Calculated properties

## K2NiF4-type distrontium stannate (I4/mmm, #139), +2% biaxial strain in the (001) plane, other dimensions held
DFT-PBEsol results
me*: 0.35 m_0

## ordered Sn0.2Si0.8C (I-4m2, #119), +0.75% biaxial strain in the (100) plane
DFT (LDA) results
me*: 0.30 m_0

## ordered MgS0.2Te0.8 (R3m, #160)
DFT (LDA) results
me*: 0.23 m_0

## InGaO3 (R3c), +1.5% uniaxial strain along [0001]
DFT-PBEsol results
me*: 0.18 m_0

## cubic perovskite caesium calcium fluoride, +3% biaxial strain in the (001) plane
DFT-PBEsol results
me*: 0.46 m_0

## BaSrHf2O6 (P4/mmm, #123), on the lattice of BaSrTi2O6
RPBE results
me*: 0.43 m_0

## Sr4Nb2O9 (P-3m1, #164), on the lattice of Ba4Nb2O9
DFT-PBE results
me*: 0.85 m_0

## orthorhombic antimony(III) selenide (Pnma, #62), +2% biaxial strain in the (100) plane
r2SCAN+D3(BJ) results
me*: 0.34 m_0
lab value: unstrained Sb2Se3 (Pnma): electron mass 2.2 m_e

## ordered CdTe0.5Se0.5 (Cm, #8)
r2SCAN+D3(BJ) results
me*: 0.09 m_0

## Mg3B2S6 (Pnnm, #58)
DFT-PBE results
me*: 0.71 m_0

## Al3B5N8 (Imm2, #44), at 1.5 GPa
optB88-vdW results
me*: 0.87 m_0

## B7N2P3As2 (Imm2)
DFT-PBE results
remark: doubtful: the gap is so narrow that the bands may be inverted
me*: 0.32 m_0

## cubic cesium tin tribromide (Pm-3m, #221)
LDA (VWN) results
me*: 0.13 m_0

## Pb2HfTiO6 (P4mm, #99)
DFT-PBE results
remark: doubtful
me*: 1.03 m_0

## Sc2GaAl2P5 (Imm2, #44)
DFT-PBEsol results
me*: 0.84 m_0

## CdSiO3 (cadmium metasilicate) (C2/m, #12), -3% biaxial strain in the (100) plane
DFT-PBE results
me*: 0.39 m_0

## SnGa4Se7 (Pc), -0.5% uniaxial strain along [001]
DFT-PBEsol results
me*: 0.25 m_0

## ordered Zr0.5Ti0.5O2 (P-4m2, #115), at 10 GPa
rSCAN results
remark: doubtful
me*: 1.07 m_0

## MgCd2ZnSe4 (I-4, #82), +2.4% biaxial strain in the (001) plane
GLLB-SC results
me*: 0.14 m_0

## Ba3WO6 (tribarium tungstate) (R-3, #148), +1.6% biaxial strain in the (0001) plane
DFT (r2SCAN) results
me*: 1.03 m_0

## Tl2SrPbI6 (C2/m, #12), -4.5% biaxial strain in the (001) plane, other dimensions held
DFT-PBEsol results
me*: 0.29 m_0

## CsCu3S2 (P-3m1), -1.5% uniaxial strain along [1-100]
r2SCAN+D3(BJ) results
remark: doubtful
me*: 0.47 m_0

## BaO (P4/nmm), on the lattice of PbO
PBE+D3(BJ) results
me*: 0.46 m_0
lab value: unstrained BaO (phase not stated): electron mass 0.86 m_e (500 to 700 K, polaron, Hall mobility)

## BiSbO4 (bismuth antimonate) (P21/c, #14)
PBE+D3(BJ) results
me*: 0.51 m_0